Relaxed structures from a DFT study of SiH3N(CH3)2 adsorbed on Si-terminated NbSi2(10-12) precovered with 5.2 I per nm²

They can include metastable forms and reference structures, such as a clean host or a free molecule. Learned potentials proposed many of the starting structures, and made any amorphous part.

A slab (C2H9I8NNb27Si61), relaxed in rev-vdW-DF2 with the first 45 atoms held:
108
Lattice="14.3393 0 0 -4.658 10.7008 0 0 0 27.5" pbc="T T F"
Si 10.837 1.617 6
Si 6.56 2.243 6.037
Si -0.275 5.184 6
Si 9.787 5.81 6.037
Si 2.952 8.751 6
Si -1.325 9.377 6.037
Si 13.782 0.504 6.487
Si 2.67 4.071 6.487
Si 5.897 7.638 6.487
Nb 8.364 0.541 6.881
Si 4.105 1.081 6.863
Nb 11.592 4.108 6.881
Si 7.332 4.648 6.863
Nb 0.479 7.674 6.881
Si 10.559 8.215 6.863
Nb 0.284 2.986 7.313
Nb 3.511 6.553 7.313
Nb 6.738 10.12 7.313
Nb 1.702 0.082 7.744
Nb 4.929 3.648 7.744
Nb 8.156 7.215 7.744
Si 9.119 3.031 7.763
Si -1.993 6.598 7.763
Si 1.234 10.165 7.763
Si 12.238 1.901 8.138
Si 1.126 5.468 8.138
Si 4.353 9.035 8.138
Si 6.803 2.023 8.588
Si 2.526 2.649 8.626
Si 10.03 5.59 8.588
Si 5.753 6.216 8.626
Si -1.082 9.157 8.588
Si 8.981 9.783 8.626
Si 9.748 0.911 9.076
Si -1.364 4.478 9.076
Si 1.863 8.045 9.076
Nb 4.331 0.947 9.47
Si 0.071 1.487 9.451
Nb 7.558 4.514 9.47
Si 3.298 5.054 9.451
Nb 10.785 8.081 9.47
Si 6.525 8.621 9.451
Nb 10.589 3.393 9.901
Nb -0.523 6.96 9.901
Nb 2.704 10.526 9.901
Nb 12.015 0.506 10.298
Si 5.094 3.433 10.316
Nb 0.898 4.066 10.299
Si 8.32 7.003 10.318
Nb 4.125 7.634 10.281
Si -2.792 10.569 10.326
Si 8.227 2.296 10.707
Si 11.451 5.865 10.702
Si 0.34 9.431 10.7
Si 12.832 3.071 11.144
Si 1.725 6.629 11.143
Si 4.957 10.206 11.149
Si 2.671 2.402 11.24
Si 5.917 5.983 11.224
Si 9.147 9.554 11.247
Si 5.754 1.306 11.743
Si 8.959 4.891 11.723
Si -2.143 8.45 11.736
Nb 0.271 1.395 12.013
Nb 3.503 4.953 11.997
Nb 6.735 8.52 11.987
Si 10.487 1.863 12.196
Si -0.627 5.421 12.181
Si 2.605 8.982 12.152
Nb 3.38 0.2 12.423
Nb 6.574 3.782 12.413
Nb 9.806 7.346 12.425
Nb 11.213 4.409 12.839
Nb 0.128 7.952 12.836
Si 12.255 0.33 12.925
Nb 8.021 0.803 12.859
Si 1.157 3.912 12.931
Si 4.378 7.473 12.898
Si 4.235 2.748 13.064
Si 7.432 6.32 13.1
Si -3.644 9.897 13.108
Si 8.88 3.135 13.477
Si -2.187 6.699 13.493
Si 1.072 10.231 13.507
Si -1.194 2.89 13.697
Si 2.107 6.452 13.725
Si 5.243 9.862 13.714
I 6.226 5.107 15.057
I 9.635 8.572 15.111
I 3.507 1.418 15.153
H 0.49 1.086 15.376
H 10.845 1.541 15.41
I 9.88 4.378 15.514
I 7.047 0.348 15.586
I -0.953 7.681 15.553
N -0.974 2.602 15.678
H 1.125 2.711 15.781
C 0.339 1.978 15.996
H -0.118 4.513 16.035
H 12.776 0.122 16.083
H -1.899 4.476 16.138
Si 12.06 1.403 16.238
I 2.55 5.858 16.204
I 5.609 9.055 16.171
C -0.985 3.927 16.371
H 0.391 1.703 17.064
H -0.91 3.773 17.459
H 11.826 1.756 17.669

A slab (C2H9I8NNb27Si61), relaxed in rev-vdW-DF2 with the first 45 atoms held:
108
Lattice="14.3393 0 0 -4.658 10.7008 0 0 0 27.5" pbc="T T F"
Si 10.837 1.617 6
Si 6.56 2.243 6.037
Si -0.275 5.184 6
Si 9.787 5.81 6.037
Si 2.952 8.751 6
Si -1.325 9.377 6.037
Si 13.782 0.504 6.487
Si 2.67 4.071 6.487
Si 5.897 7.638 6.487
Nb 8.364 0.541 6.881
Si 4.105 1.081 6.863
Nb 11.592 4.108 6.881
Si 7.332 4.648 6.863
Nb 0.479 7.674 6.881
Si 10.559 8.215 6.863
Nb 0.284 2.986 7.313
Nb 3.511 6.553 7.313
Nb 6.738 10.12 7.313
Nb 1.702 0.082 7.744
Nb 4.929 3.648 7.744
Nb 8.156 7.215 7.744
Si 9.119 3.031 7.763
Si -1.993 6.598 7.763
Si 1.234 10.165 7.763
Si 12.238 1.901 8.138
Si 1.126 5.468 8.138
Si 4.353 9.035 8.138
Si 6.803 2.023 8.588
Si 2.526 2.649 8.626
Si 10.03 5.59 8.588
Si 5.753 6.216 8.626
Si -1.082 9.157 8.588
Si 8.981 9.783 8.626
Si 9.748 0.911 9.076
Si -1.364 4.478 9.076
Si 1.863 8.045 9.076
Nb 4.331 0.947 9.47
Si 0.071 1.487 9.451
Nb 7.558 4.514 9.47
Si 3.298 5.054 9.451
Nb 10.785 8.081 9.47
Si 6.525 8.621 9.451
Nb 10.589 3.393 9.901
Nb -0.523 6.96 9.901
Nb 2.704 10.526 9.901
Nb 12.007 0.51 10.299
Si 5.106 3.436 10.334
Nb 0.897 4.064 10.284
Si 8.329 6.993 10.328
Nb 4.124 7.636 10.286
Si -2.794 10.569 10.322
Si 8.226 2.305 10.732
Si 11.455 5.854 10.709
Si 0.339 9.428 10.696
Si 12.843 3.088 11.146
Si 1.722 6.622 11.143
Si 2.688 2.416 11.243
Si 5.92 5.966 11.225
Si 9.146 9.559 11.239
Si 4.946 10.207 11.154
Si 5.754 1.317 11.746
Si 8.956 4.858 11.747
Si -2.149 8.465 11.722
Nb 0.279 1.397 11.991
Nb 3.508 4.957 11.993
Nb 6.722 8.52 11.982
Si 10.411 1.901 12.232
Si -0.638 5.425 12.159
Si 2.586 8.991 12.153
Nb 3.366 0.208 12.418
Nb 9.802 7.36 12.435
Nb 6.605 3.781 12.46
Nb 0.111 7.948 12.821
Si 12.158 0.24 12.898
Nb 8.015 0.823 12.87
Si 1.16 3.884 12.896
Nb 11.226 4.423 12.903
Si 4.351 7.471 12.903
Si 4.234 2.759 13.096
Si 7.454 6.329 13.082
Si -3.661 9.907 13.111
Si -2.209 6.739 13.518
Si 1.037 10.23 13.489
Si 12.872 2.472 13.594
Si 2.092 6.436 13.73
Si 5.152 9.793 13.735
Si 8.877 3.149 13.861
H 10.014 4.301 14.334
I 6.203 5.232 15.024
I 3.308 1.453 15.131
I 9.549 8.672 15.113
Si -1.888 4.389 15.273
H -0.517 4.964 15.393
N 13.02 2.564 15.494
I -1.015 7.898 15.536
I 6.912 0.313 15.551
H 11.088 1.656 15.62
H 0.733 3.077 15.692
H 12.465 0.598 16.048
H 0.334 1.365 16.05
C 12.062 1.62 16.121
C -0.004 2.409 16.149
I 2.495 5.849 16.195
I 5.59 9.092 16.172
H 11.689 4.671 16.529
I 8.853 3.177 16.556
H 11.915 1.887 17.179
H -0.102 2.66 17.218

A slab (C2H9I8NNb27Si61), relaxed in rev-vdW-DF2 with the first 45 atoms held:
108
Lattice="14.3393 0 0 -4.658 10.7008 0 0 0 27.5" pbc="T T F"
Si 10.837 1.617 6
Si 6.56 2.243 6.037
Si -0.275 5.184 6
Si 9.787 5.81 6.037
Si 2.952 8.751 6
Si -1.325 9.377 6.037
Si 13.782 0.504 6.487
Si 2.67 4.071 6.487
Si 5.897 7.638 6.487
Nb 8.364 0.541 6.881
Si 4.105 1.081 6.863
Nb 11.592 4.108 6.881
Si 7.332 4.648 6.863
Nb 0.479 7.674 6.881
Si 10.559 8.215 6.863
Nb 0.284 2.986 7.313
Nb 3.511 6.553 7.313
Nb 6.738 10.12 7.313
Nb 1.702 0.082 7.744
Nb 4.929 3.648 7.744
Nb 8.156 7.215 7.744
Si 9.119 3.031 7.763
Si -1.993 6.598 7.763
Si 1.234 10.165 7.763
Si 12.238 1.901 8.138
Si 1.126 5.468 8.138
Si 4.353 9.035 8.138
Si 6.803 2.023 8.588
Si 2.526 2.649 8.626
Si 10.03 5.59 8.588
Si 5.753 6.216 8.626
Si -1.082 9.157 8.588
Si 8.981 9.783 8.626
Si 9.748 0.911 9.076
Si -1.364 4.478 9.076
Si 1.863 8.045 9.076
Nb 4.331 0.947 9.47
Si 0.071 1.487 9.451
Nb 7.558 4.514 9.47
Si 3.298 5.054 9.451
Nb 10.785 8.081 9.47
Si 6.525 8.621 9.451
Nb 10.589 3.393 9.901
Nb -0.523 6.96 9.901
Nb 2.704 10.526 9.901
Nb 12.014 0.503 10.291
Si 5.094 3.435 10.323
Nb 0.9 4.069 10.287
Si 8.325 6.999 10.323
Nb 4.126 7.633 10.287
Si -2.792 10.568 10.327
Si 8.224 2.297 10.704
Si 11.452 5.864 10.705
Si 0.336 9.431 10.706
Si 12.839 3.07 11.148
Si 1.725 6.633 11.146
Si 4.948 10.188 11.114
Si 2.687 2.412 11.242
Si 5.915 5.98 11.24
Si 9.139 9.544 11.239
Si 5.727 1.314 11.742
Si 8.965 4.877 11.746
Si -2.146 8.442 11.748
Nb 0.276 1.387 11.997
Nb 3.505 4.955 11.994
Nb 6.732 8.516 11.994
Si 10.489 1.863 12.177
Si -0.635 5.423 12.175
Si 2.597 8.988 12.173
Nb 3.35 0.206 12.442
Nb 6.58 3.775 12.435
Nb 9.81 7.338 12.433
Nb 7.993 0.821 12.845
Nb 11.234 4.38 12.842
Nb 0.122 7.943 12.844
Si 12.289 0.371 12.923
Si 1.168 3.932 12.91
Si 4.38 7.476 12.918
Si 4.221 2.76 13.109
Si 7.455 6.322 13.104
Si -3.671 9.887 13.106
Si 8.914 3.118 13.506
Si -2.2 6.681 13.512
Si 1.029 10.24 13.499
Si 5.315 10.047 13.561
Si -1.075 2.933 13.733
Si 2.118 6.455 13.732
I 3.185 1.517 15.12
I 6.409 5.067 15.121
I 9.611 8.619 15.134
H 5.499 9.701 15.42
I 6.952 0.449 15.581
I 10.176 4.004 15.57
I -0.946 7.582 15.563
I -0.611 2.363 16.195
I 2.586 5.866 16.193
H 6.36 8.015 16.92
Si 6.112 9.481 16.859
H 7.319 10.347 16.863
N 5.081 9.95 18.138
H 8.698 1.109 18.17
H 10.481 1.226 18.172
H 3.015 9.442 18.231
H 4.144 8.066 18.287
C 9.629 0.642 18.548
C 3.997 9.104 18.614
H 9.616 0.713 19.65
H 3.958 9.123 19.717

A slab (C2H9I8NNb27Si61), relaxed in rev-vdW-DF2 with the first 45 atoms held:
108
Lattice="14.3393 0 0 -4.658 10.7008 0 0 0 27.5" pbc="T T F"
Si 10.837 1.617 6
Si 6.56 2.243 6.037
Si -0.275 5.184 6
Si 9.787 5.81 6.037
Si 2.952 8.751 6
Si -1.325 9.377 6.037
Si 13.782 0.504 6.487
Si 2.67 4.071 6.487
Si 5.897 7.638 6.487
Nb 8.364 0.541 6.881
Si 4.105 1.081 6.863
Nb 11.592 4.108 6.881
Si 7.332 4.648 6.863
Nb 0.479 7.674 6.881
Si 10.559 8.215 6.863
Nb 0.284 2.986 7.313
Nb 3.511 6.553 7.313
Nb 6.738 10.12 7.313
Nb 1.702 0.082 7.744
Nb 4.929 3.648 7.744
Nb 8.156 7.215 7.744
Si 9.119 3.031 7.763
Si -1.993 6.598 7.763
Si 1.234 10.165 7.763
Si 12.238 1.901 8.138
Si 1.126 5.468 8.138
Si 4.353 9.035 8.138
Si 6.803 2.023 8.588
Si 2.526 2.649 8.626
Si 10.03 5.59 8.588
Si 5.753 6.216 8.626
Si -1.082 9.157 8.588
Si 8.981 9.783 8.626
Si 9.748 0.911 9.076
Si -1.364 4.478 9.076
Si 1.863 8.045 9.076
Nb 4.331 0.947 9.47
Si 0.071 1.487 9.451
Nb 7.558 4.514 9.47
Si 3.298 5.054 9.451
Nb 10.785 8.081 9.47
Si 6.525 8.621 9.451
Nb 10.589 3.393 9.901
Nb -0.523 6.96 9.901
Nb 2.704 10.526 9.901
Nb 12.009 0.49 10.34
Si 5.103 3.44 10.318
Nb 0.889 4.067 10.291
Nb 4.118 7.645 10.288
Si -2.797 10.554 10.319
Si 8.341 7.048 10.353
Si 8.214 2.273 10.704
Si 11.462 5.874 10.742
Si 0.341 9.43 10.695
Si 12.845 3.083 11.15
Si 1.728 6.656 11.145
Si 2.723 2.423 11.216
Si 5.895 5.983 11.197
Si 9.169 9.543 11.236
Si 4.949 10.246 11.223
Si 8.986 4.902 11.63
Si 5.753 1.357 11.711
Si -2.121 8.489 11.702
Nb 0.353 1.427 11.983
Nb 3.489 4.959 11.982
Nb 6.703 8.526 12.049
Si 10.386 1.876 12.165
Si -0.633 5.484 12.213
Si 2.557 8.988 12.175
Nb 3.392 0.222 12.381
Nb 6.627 3.802 12.39
Nb 9.867 7.302 12.525
Si 12.415 0.812 12.913
Nb 7.996 0.888 12.927
Si 1.14 3.902 12.891
Nb 11.233 4.479 12.945
Si 4.331 7.269 12.895
Nb 0.156 8.038 12.882
Si 7.437 6.308 13.028
Si 4.266 2.789 13.082
Si -3.666 9.862 13.125
Si 8.971 3.232 13.574
Si 1.094 10.374 13.582
Si 1.865 6.189 13.706
Si -2.056 6.933 13.679
Si -1.057 2.979 13.771
Si 4.565 9.421 13.782
H 9.509 7.299 14.428
I 7.455 9.707 14.682
H 11.379 4.527 14.794
Si 10.281 5.893 14.85
I 3.398 1.511 15.121
I 6.52 5.067 15.107
N -2.636 6.873 15.576
H -3.662 8.743 15.61
I 8.663 1.745 15.715
I 0.576 8.88 15.706
H -1.312 5.234 15.938
I 2.178 5.354 16.111
H 9.47 5.553 16.059
I -0.712 2.295 16.218
C -3.057 8.113 16.276
I 4.383 8.652 16.261
C -1.755 6.081 16.474
H -2.174 8.68 16.598
H -0.945 6.716 16.855
H 10.68 7.837 17.158
H -2.346 5.693 17.321

A slab (C2H9I8NNb27Si61), relaxed in rev-vdW-DF2 with the first 45 atoms held:
108
Lattice="14.3393 0 0 -4.658 10.7008 0 0 0 27.5" pbc="T T F"
Si 10.837 1.617 6
Si 6.56 2.243 6.037
Si -0.275 5.184 6
Si 9.787 5.81 6.037
Si 2.952 8.751 6
Si -1.325 9.377 6.037
Si 13.782 0.504 6.487
Si 2.67 4.071 6.487
Si 5.897 7.638 6.487
Nb 8.364 0.541 6.881
Si 4.105 1.081 6.863
Nb 11.592 4.108 6.881
Si 7.332 4.648 6.863
Nb 0.479 7.674 6.881
Si 10.559 8.215 6.863
Nb 0.284 2.986 7.313
Nb 3.511 6.553 7.313
Nb 6.738 10.12 7.313
Nb 1.702 0.082 7.744
Nb 4.929 3.648 7.744
Nb 8.156 7.215 7.744
Si 9.119 3.031 7.763
Si -1.993 6.598 7.763
Si 1.234 10.165 7.763
Si 12.238 1.901 8.138
Si 1.126 5.468 8.138
Si 4.353 9.035 8.138
Si 6.803 2.023 8.588
Si 2.526 2.649 8.626
Si 10.03 5.59 8.588
Si 5.753 6.216 8.626
Si -1.082 9.157 8.588
Si 8.981 9.783 8.626
Si 9.748 0.911 9.076
Si -1.364 4.478 9.076
Si 1.863 8.045 9.076
Nb 4.331 0.947 9.47
Si 0.071 1.487 9.451
Nb 7.558 4.514 9.47
Si 3.298 5.054 9.451
Nb 10.785 8.081 9.47
Si 6.525 8.621 9.451
Nb 10.589 3.393 9.901
Nb -0.523 6.96 9.901
Nb 2.704 10.526 9.901
Nb 12.007 0.494 10.281
Si 5.092 3.433 10.325
Nb 0.903 4.074 10.29
Si 8.324 7.001 10.323
Nb 4.126 7.635 10.284
Si -2.788 10.567 10.323
Si 8.222 2.296 10.707
Si 11.453 5.861 10.708
Si 0.34 9.433 10.704
Si 12.834 3.058 11.126
Si 1.724 6.634 11.148
Si 4.953 10.202 11.146
Si 2.682 2.411 11.24
Si 5.916 5.977 11.236
Si 9.145 9.549 11.24
Si 5.739 1.309 11.749
Si 8.954 4.881 11.738
Si -2.146 8.448 11.743
Nb 0.274 1.384 12
Nb 3.505 4.957 11.991
Nb 6.732 8.522 11.991
Si 10.488 1.863 12.185
Si -0.62 5.423 12.189
Si 2.591 8.987 12.176
Nb 3.356 0.206 12.435
Nb 6.575 3.774 12.436
Nb 9.803 7.346 12.439
Nb 8.007 0.81 12.845
Nb 0.124 7.952 12.839
Si 12.241 0.296 12.913
Si 1.179 3.927 12.921
Nb 11.21 4.401 12.864
Si 4.391 7.484 12.897
Si 4.21 2.753 13.106
Si 7.441 6.326 13.11
Si -3.655 9.89 13.106
Si 13.092 2.805 13.537
Si 8.9 3.111 13.508
Si -2.195 6.699 13.509
Si 1.03 10.252 13.514
Si 2.145 6.487 13.731
Si 5.271 9.933 13.728
I 3.158 1.498 15.134
I 6.356 5.089 15.098
I 9.62 8.661 15.121
I 6.934 0.462 15.565
I 10.084 4.124 15.565
I -0.939 7.6 15.565
H 12.157 1.433 15.726
I 5.707 9.197 16.144
I 2.642 5.984 16.185
H -0.18 4.223 16.346
H 0.476 2.575 16.544
C -0.009 3.407 17.078
Si 12.385 1.48 17.223
H 13.307 0.336 17.516
N -1.239 2.97 17.707
H 0.712 3.788 17.825
H 12.202 4.893 17.876
H 11.098 1.348 17.959
C 12.443 3.999 18.488
H 11.509 3.618 18.922
H -1.246 4.338 19.316

A slab (C2H9I8NNb27Si61), relaxed in rev-vdW-DF2 with the first 45 atoms held:
108
Lattice="14.3393 0 0 -4.658 10.7008 0 0 0 30" pbc="T T F"
Si 10.837 1.617 6
Si 6.56 2.243 6.037
Si -0.275 5.184 6
Si 9.787 5.81 6.037
Si 2.952 8.751 6
Si -1.325 9.377 6.037
Si 13.782 0.504 6.487
Si 2.67 4.071 6.487
Si 5.897 7.638 6.487
Nb 8.364 0.541 6.881
Si 4.105 1.081 6.863
Nb 11.592 4.108 6.881
Si 7.332 4.648 6.863
Nb 0.479 7.674 6.881
Si 10.559 8.215 6.863
Nb 0.284 2.986 7.313
Nb 3.511 6.553 7.313
Nb 6.738 10.12 7.313
Nb 1.702 0.082 7.744
Nb 4.929 3.648 7.744
Nb 8.156 7.215 7.744
Si 9.119 3.031 7.763
Si -1.993 6.598 7.763
Si 1.234 10.165 7.763
Si 12.238 1.901 8.138
Si 1.126 5.468 8.138
Si 4.353 9.035 8.138
Si 6.803 2.023 8.588
Si 2.526 2.649 8.626
Si 10.03 5.59 8.588
Si 5.753 6.216 8.626
Si -1.082 9.157 8.588
Si 8.981 9.783 8.626
Si 9.748 0.911 9.076
Si -1.364 4.478 9.076
Si 1.863 8.045 9.076
Nb 4.331 0.947 9.47
Si 0.071 1.487 9.451
Nb 7.558 4.514 9.47
Si 3.298 5.054 9.451
Nb 10.785 8.081 9.47
Si 6.525 8.621 9.451
Nb 10.589 3.393 9.901
Nb -0.523 6.96 9.901
Nb 2.704 10.526 9.901
Nb 12.008 0.494 10.281
Si 5.094 3.432 10.326
Nb 0.901 4.071 10.284
Si 8.325 7 10.325
Nb 4.126 7.635 10.289
Si -2.788 10.566 10.322
Si 8.221 2.298 10.707
Si 11.453 5.858 10.712
Si 0.339 9.431 10.704
Si 12.831 3.055 11.131
Si 1.725 6.635 11.15
Si 4.953 10.202 11.147
Si 2.687 2.41 11.236
Si 5.916 5.978 11.242
Si 9.142 9.547 11.242
Si 5.736 1.311 11.748
Si 8.955 4.88 11.745
Si -2.144 8.444 11.744
Nb 0.281 1.383 11.997
Nb 3.504 4.955 11.991
Nb 6.731 8.524 11.995
Si 10.484 1.861 12.183
Si -0.622 5.426 12.188
Si 2.588 8.99 12.175
Nb 3.355 0.205 12.432
Nb 6.575 3.774 12.441
Nb 9.805 7.345 12.442
Nb 8.004 0.812 12.84
Nb 0.123 7.95 12.841
Si 12.244 0.302 12.911
Si 1.181 3.918 12.901
Nb 11.214 4.396 12.872
Si 4.378 7.484 12.91
Si 4.209 2.752 13.109
Si 7.444 6.328 13.113
Si -3.652 9.885 13.103
Si -1.214 2.825 13.535
Si 8.905 3.105 13.516
Si -2.197 6.698 13.517
Si 1.026 10.252 13.513
Si 2.107 6.436 13.731
Si 5.273 9.946 13.732
I 3.138 1.501 15.122
I 6.372 5.097 15.111
I 9.622 8.67 15.125
I 6.922 0.47 15.56
I 10.122 4.03 15.594
I -0.948 7.622 15.563
I 2.508 5.744 16.163
I 5.754 9.366 16.173
H 0.613 2.497 17.498
H 12.509 1.712 17.65
H 1.801 1.286 18.068
H 8.524 10.182 18.317
C 1.11 2.095 18.392
Si 13.007 0.898 18.798
H 1.729 2.902 18.823
N 0.129 1.638 19.361
H 12.029 0.877 19.923
H 1.395 0.302 20.455
C 0.727 1.175 20.603
H 1.329 1.979 21.059
H -0.054 0.889 21.321
